DFT results

Calculations on a surface Hf atom (bonded to 5 O and H, and to C of the adsorbate; 0.8 Å below the adsorbate-free surface's top heavy atom) beside intact adsorbed AlEt3 on bare monoclinic HfO2(001) (coverage 0.95 per nm²) with PBEsol ΔSCF on r2SCAN+rVV10 geometries (remark: its lab check passed, but had no case like this; the surface is metastable, as it has a lower form; its calibration, in a metal, may not carry over; at best metastable, as a reacted form is lower; less sure for a transition metal in a compound) yield a BE(Hf 4f7/2) relative to E$_{vac}$ of the surface prior to adsorption (single-line experimental calibration) of 21.81 eV.
Calculations on a surface N atom (bonded to 5 Ti, and to Si of the adsorbate; 0.2 Å above the adsorbate-free surface's top heavy atom) beside the adsorbed product of the step SiH2(NHtBu)2 → SiH2(NHtBu)* + NHtBu* on pristine TiN(100) (adsorbed at an areal density of 0.86/nm²) with r2SCAN ΔSCF on r2SCAN+rVV10 geometries (remark: its lab check passed, but had no case like this; the program warned about the relaxation's electronic state; the product may have lower forms) yield a N 1s core-level binding energy relative to E$_{F}$ (calibrated against one experimental peak) of 397.79 eV, a ΔBE(N 1s) vs. the substrate peak of 0.57 eV, an initial-state contribution to the N 1s core-level shift relative to the substrate peak of 0.21 eV and a N 1s final-state shift vs. the substrate line of 0.36 eV.
With HSE06, we obtain for a regular O atom (as a self-trapping site) near the interface of SiO2 on the polar faces of 4H-SiC (depth 1.0 Å in a-SiO$_{2}$ from interface 1, on Si-face 4H-SiC (0001), site with 2 Si bonds) (remark: one site in one model) a net spin magnetic moment in charge state 0 of 0.00 Bohr magnetons.
Calculations on nickel interstitial migration in anatase TiO$_{2}$ (path: the lowest for long-range travel, charge +2) with r2SCAN (remark: not checked against measurements) yield a diffusion energy barrier of 0.64 eV.
Calculations on N substituting for O near the a-SiO$_{2}$/a-InGaZnO$_{4}$ interface (0.3 Å into the amorphous SiO2 from interface 1, at a site bonded to 1 In + 1 Si + 1 Zn, Fermi level at the VBM of amorphous InGaZnO4, against N2 molecules and O2 molecules) with HSE06 (remark: one site in one model; a nearby site is lower; a lower state of another sort isn't counted; includes a wider rearrangement of the stack; not converged with the cell's size; an unsure charge correction; its depth differs with its charge; not checked against measurements) yield a formation energy (q = +4) of -2.15 eV.
Calculations on the ligand transfer F* + SiHCl(CH3)2 → Cl* + SiHF(CH3)2, which hands Cl to a top Al atom (originally bonded to 4 F and 2 O) on amorphous AlOF (1.39 nm² cell) with HSE06-D3(BJ)//r2SCAN+rVV10 (remark: not checked against measurements; one site of one small amorphous model; the starting site has a lower form) yield an energy of the most stable bound state found, relative to the separated reactants of -1.44 eV and a reaction energy from the most stable bound state found to the separated products of 1.33 eV.
Calculations on a Si dangling bond (backed by three Si, a centre of the Pb family) near the interface of Si$_{0.75}$Ge$_{0.25}$(110)/SiO$_{2}$ interface with Si$_{0.75}$Ge$_{0.25}$ pseudomorphically strained to Si (0.7 Å into the Si0.75Ge0.25 from interface 2, total charge 0, reaction: Si-H + H2O → Si-OH + H2) with r2SCAN (remark: one path at one site in one model; the bonds that change differ from those named; the reactants have a lower arrangement; not checked against measurements) yield an E$_{a}$,fwd of 1.23 eV.
With HISS, we obtain for an O vacancy with added N near the interface of SiO2 on GaN(1-100) (0.7 Å into the amorphous SiO2 from interface 1) (remark: one site in one model; includes a wider rearrangement of the stack; not checked against measurements) a binding energy of N relative to a free N atom (positive if bound), charge state 0 before and after binding of 4.62 eV and an E$_{bind}$(N) (isolated-atom reference, exothermic positive, E$_{F}$ = E$_{CBM}$ of GaN) of 6.54 eV.
Calculations on an O atom (bonded to 1 In, 2 Ga and 1 Zn; 3.37 Å from the defect) at an O vacancy (charge +2; the missing O was bonded to 2 Ga and 1 Zn; nearest metals Ga at 2.0 Å, Ga at 2.3 Å, Ga at 2.6 Å, Zn at 2.7 Å and In at 3.4 Å) in amorphous 1:4:1 indium-gallium-zinc oxide with r2SCAN (remark: not checked against measurements; a learned potential made the glass; includes a lasting rearrangement of the glass; without the cell's charged background, about 0.2 eV higher per unit of positive charge; with the core hole its sign may differ) yield an O 1s binding energy shift without final-state effects, relative to the O average in the defect-free film of 0.29 eV and an initial-state O 1s core-level binding energy shift relative to the same atom in the defect-free structure of 0.19 eV.
Calculations on the band of the bend of OH bonded to Si (mixed with the Si-O stretch of OH bonded to Si; motion of the slab's own bonds; one mode per cell) at the reacting site after the step O-Hf(C5H5)(NMe2)2* → O-HfH(C5H5)(NMe2)* + MeN=CH2 (earlier: HfCp(NMe2)3 binds at O-H and loses NMe2 as HNMe2) on α-cristobalite SiO$_{2}$(101) surface with 4.9 single silanol groups per nm² (cell covering 1.6 square nanometres) with r2SCAN+rVV10 (remark: not checked against measurements; the product may have lower forms) yield an I$_{IR}$ per cell (E ⊥ surface) of 0.8 km/mol.
With ωB97M-V/SMD//B3LYP-D4, we obtain for the aqueous cleavage of the Ge-Ge bond of GeH3-GeH3 (a cluster model of germanium) by water (helped by NH3) (reactants plus 3 explicit H2O, etchant conc. 1 M, direct non-adduct route) (remark: this method missed its lab check) a ΔE$_{el}$(separated reactants → reactant complex) of -23.9 kJ/mol, an electronic energy of the first transition state relative to the separated reactants (Ge-O forms, Ge-Ge breaks and H transfer) of 69.4 kJ/mol, an electronic energy of the intermediate (bond cleaved, new group on the center) relative to the separated reactants of 57.7 kJ/mol, a ΔE(TS2, H transfer) relative to separated reactants of 96.1 kJ/mol and a ΔE$_{el}$(separated reactants → product complex) of -0.8 kJ/mol.
With PBEsol on HSE06 geometries, we obtain for the selenium–vacancy complex (SeP–VP) in zinc-blende InP (#216) (charge +1, spin 1/2, about C1 symmetry, nucleus: Se with 4 In at 2.67 to 3.10 Å, part of the defect, 6.17 Å from the atom with the most spin) (remark: this charge is never the stable one) a Voronoi spin population of the atom of 0.019 electrons.
With HSE06, we obtain for Sc on Si's site next to a vacancy of C in 4H-SiC (P63mc) (4H polytype, charge -2, spin 1/2, on the hexagonal site of C and the quasi-cubic site of Si, about Cs symmetry, nucleus: Si with 3 C at 1.90 to 1.95 Å, 2.73 Å from the atom with the most spin, mean of 2 alike) (remark: the isotropic part lacks core polarization) a ²⁹Si principal hyperfine coupling constant (smallest in magnitude) of -244 MHz, an intermediate-magnitude principal value of the ²⁹Si hyperfine tensor of -250 MHz and a ²⁹Si principal hyperfine coupling constant of largest magnitude of -324 MHz.
With r2SCAN+rVV10, we obtain for the ligand transfer F* + SiCl3(CH3) → Cl* + SiFCl2(CH3), which hands Cl to a top Ga atom (originally bonded to 5 F) on GaF$_{3}$(01$\bar{1}$2) slab at its fivefold-coordinated site (simulation cell with a 2.01 nm² cross-section parallel to the surface) a Bader charge of the reacting Ga atom at the transition state of 2.17 e, a Bader charge of the reacting F atom at the transition state of -0.78 e, a Bader charge of the reacting Si atom at the transition state of 2.94 e and a Bader charge of the reacting Cl atom at the transition state of -0.65 e.
Calculations on a Ga atom (with a share of the trapped electrons; neighbours O at 1.89, 1.91 and 1.94 Å; nearest metal Ga at 2.41 Å; 4.45 Å from the defect) at interstitial H (charge -1; as a hydroxyl; nearest metals Ga at 2.3 Å, Ga at 2.5 Å, Ga at 2.6 Å, Ga at 2.7 Å and Ga at 2.7 Å) in amorphous In-Ga oxide (In:Ga = 1:5) with r2SCAN ΔSCF (remark: not checked against measurements; a learned potential made the glass; metals trap two of the electrons, and in HSE06 such forms are almost never as stable as charge +1; includes a lasting rearrangement of the glass; without the cell's charged background, about 0.2 eV higher per unit of positive charge) yield a Ga 2p binding energy relative to the average for gallium in the defect-free film of -0.61 eV.
With HSE06 ΔSCF on r2SCAN geometries, we obtain for an In atom (neighbours O at 2.09, 2.11, 2.22, 2.25, 2.27 and 2.47 Å; nearest metal Zn at 3.12 Å; 3.2 Å from the defect) at interstitial H (charge +1; as a hydroxyl; nearest metals In at 2.6 Å, Zn at 2.6 Å, In at 2.6 Å, In at 2.7 Å and In at 3.2 Å) in amorphous In-Zn-O with In:Zn = 1:1 (remark: not checked against measurements; a learned potential made the glass; without the cell's charged background, about 0.2 eV higher per unit of positive charge) an In 3d binding energy relative to the average for indium in the defect-free film of 0.20 eV.
Calculations on NH* + O* → OH* + N* on Ti$_{5}$Si$_{3}$ (0001), mixed Si–Ti terminated surface with rev-vdW-DF2 (remark: this method missed its lab check; the program warned about an electronic state; an adsorbed atom has sunk below the surface; a much lower path may exist) yield an activation energy E$_{a}$ (reference: reactants adsorbed separately) of 3.40 eV.
With rev-vdW-DF2, we obtain for a single Mn atom adsorbed on the distorted bare (100) surface of cubic TaN (remark: the same calculation in r2SCAN+rVV10 missed its lab check on barriers; a soft, vacancy-free slab, unlike the real crystal) a surface migration energy by the hopping mechanism, easiest direction of 0.396 eV and a second-lowest directional hopping barrier for surface diffusion of 0.437 eV.
With r2SCAN, we obtain for a free-standing 1.46 nm diameter [110] nanowire of cubic intermetallic PtAl$_{2}$ (#225) (41 atoms/cell, cell formula Al$_{27}$Pt$_{14}$) (remark: this method missed its lab check on elements' work functions) a work function Φ of 4.27 eV.
Calculations on the recoil ejection of SiF2 from the surface of initially bare β-Si3N4(10-10), then modified (added HF: 6.8 per nm²) (single trajectory, recoil energy 13.9 eV, whole SiF$_{2}$ group kicked along the outward surface normal, 2 Si–N bonds to the surface, group's Si atom 2.26 Å below the topmost atom, 1.32 nm² cell, 0 K) with r2SCAN molecular dynamics yield a SiF$_{2}$ displacement along the outward normal at t = 8.44 fs of 0.52 Å, a SiF$_{2}$ displacement along the outward normal at t = 17.39 fs of 1.00 Å, a SiF$_{2}$ displacement along the outward normal at t = 30.89 fs of 1.55 Å, a SiF$_{2}$ displacement along the outward normal at t = 50.39 fs of 2.02 Å, a SiF$_{2}$ displacement along the outward normal at t = 80.39 fs of 2.50 Å and a SiF$_{2}$ displacement along the outward normal at t = 113.39 fs of 3.02 Å.
With r2SCAN-D4/SMD//B3LYP-D4, we obtain for rupture of the Ta–O linkage of TaO(OH)$_{2}$-OTaO(OH)$_{2}$ (a molecular model of Ta$_{2}$O$_{5}$) in water on attack by HO$_{2}$⁻ (whose O–O linkage stays intact) (3 additional explicit water molecules, 1 M etchant, pathway in which the metal first binds the incoming group) (remark: this method missed its lab check; includes the metal's uptake of water; the metal may hold too few waters; forms with a further bridge, which can be much lower, were left out) a G(TS4) − G(separated reactants) at 25 °C (TS4 involving 2 H transfers) of -122.3 kJ/mol, a Gibbs energy of the fourth intermediate relative to the separated reactants, with the bond whole and a new group other than water on the metal, 25 °C of -158.4 kJ/mol and a product-complex free energy at 25 °C, referenced to the free reactants of -135.6 kJ/mol.
Calculations on RuF₅* → RuF₄* + F* on Ru/Si-terminated CsCl-type RuSi(110) with 10.3 H/nm² preadsorbed (A = 0.97 nm²) with optB88-vdW//rev-vdW-DF2 (remark: the same calculation in rev-vdW-DF2 missed its lab check on clean surfaces' barriers; the layer rearranges into a higher form than its reference, and a lower one may exist; it may split as it lands; the barrier may be far too high, as the path may not begin at the reactant's lowest pose; the barrier may be far too high, as the top wasn't joined to the reactant; no saddle, as the path falls straight to the products) yield an energy barrier of the proposed pathway from the adsorbed reactant of 0.67 eV.
Calculations on an ordered monolayer of the thiol C6HF5S (R-SH → RS* + ½ H2, R = pentafluorophenyl) on unmodified ruthenium (0001) (2.65 molecules/nm², 1 per cell) with rev-vdW-DF2 (remark: not checked against measurements) yield a substrate workfunction (WF) before SAM deposition of 5.34 eV.
Calculations on the ligand transfer F* + AlCl(CH3)2 → Cl* + AlF(CH3)2, which hands Cl to a top Al atom (originally bonded to 5 F) on α-AlF$_{3}$ (11$\bar{2}$0) surface (simulation cell with a 1.39 nm² cross-section parallel to the surface) with r2SCAN+rVV10 yield a Bader charge of the reacting F atom at the transition state of -0.92 e and a Bader charge of the reacting Cl atom at the transition state of -0.81 e.
Calculations on CH2CH2OH adsorbed on Mo(110) precovered with 2.9 (CH3)3CN per nm² (1.75 nm² cell) with rev-vdW-DF2 (remark: this method missed its lab check on clean surfaces) yield a ΔE$_{form}$ with CH$_{4}$, H$_{2}$O and H$_{2}$ gases as the energy reference of 1.50 eV.
With harmonic transition-state theory on optB88-vdW//rev-vdW-DF2, we obtain for the reaction Ti(CH3)2Cp2* → Ti(CH3)Cp2* + CH3* on Si/Ti-terminated C54-TiSi2(131) (axes a < b < c) (remark: the same calculation in rev-vdW-DF2 missed its lab check on barriers; the barrier may be too low, as DFT didn't follow the whole path) a log10 of the forward rate coefficient in s⁻¹ at 200 °C of 10.0, a log10 of the forward rate coefficient in s⁻¹ at 300 °C of 10.7, a log10 of the forward rate coefficient in s⁻¹ at 400 °C of 11.1 and a log10 of the reactive sticking coefficient at 300 °C of 0.0.
Calculations on O vacancy in the vicinity of the a-SiO$_{2}$/a-La$_{2}$O$_{3}$ interface (d = 2.2 Å from interface 2 into a-La$_{2}$O$_{3}$, local coordination 4 × La) with HSE06 (remark: one site in one model) yield a net spin magnetic moment in charge state +1 of 1 Bohr magnetons, a shortest La–La internuclear distance across the vacancy with defect charge q = +1 of 4.04 Å and a largest Hirshfeld atomic magnetic moment, on La, in charge state +1 of 0.22 Bohr magnetons.
Calculations on Ag on Zn's site next to Sn on Zn's site in wurtzite ZnO (P63mc) (charge +2, spin 1/2, about C1 symmetry, nucleus: O with 3 Zn at 1.95 to 2.00 Å and 1 Ag at 2.03 Å, 2.03 Å from the atom with the most spin) with HSE06 yield a spin-up minus spin-down p occupation in the atom's PAW sphere of 0.164 electrons.
Calculations on the reaction of TiFI₃ with HI to form TiI₄ and HF in the gas phase with PBE0-D3(BJ)//ωB97X-D3(BJ) (remark: the same calculation in ωB97M-V missed its lab check on activation energies) yield an enthalpy barrier at 298 K with respect to the free reactants on the singlet potential energy surface of 56.3 kJ/mol.
With r2SCAN, we obtain for Cl substituted for Sc at the metastable coincidence heterointerface between (111)-oriented Al$_{3}$Sc and N-terminated (000$\bar{1}$)-oriented wurtzite AlN (interfacial solute density of one atom per 1.16 nm², 4:13 surface cells in coincidence at 13.9°, AlN side strained by 3.2% and 3.2%) (remark: this method missed its lab check; an idealized interface, with no sites tried inside the AlN; the clean interface may be only metastable; the conductor would break within itself first; the fracture surfaces are metastable; includes a transfer of charge that parted faces wouldn't have) a Rice-Wang change in work of separation per solute atom, solute on the AlN fracture surface (negative if embrittling) of -0.25 eV and a change in work of separation per unit area, solute on the AlN fracture surface of -0.03 J/m^2.
Calculations on Hf on Al's site next to a vacancy of O in alpha-Al2O3 (R-3c) (in its lowest form at each charge) with HSE06 (remark: the supercell may bias an open shell's anisotropy; not checked against measurements) yield a minimum principal component of the elastic dipole tensor for q = 0 (positive = expansive) of 8.6 eV, an intermediate eigenvalue of the elastic dipole tensor in charge state 0 (positive for lattice expansion) of 11.9 eV and a maximum eigenvalue of the elastic dipole tensor P$_{ij}$ for q = 0 (positive = expansive) of 16.5 eV.
With HSE06, we obtain for substitutional Al at the Ti site in an amorphous ZrO$_{2}$ stack between TiN(001) electrodes with 5.2 extra O/nm² (at interface 1, in the electrode monolayer next to the oxide, with 5 N–defect and 1 O–defect bonds, 8.6×10¹³ cm⁻²) (remark: one site in one model) a Bader charge on Al of 2.53 e.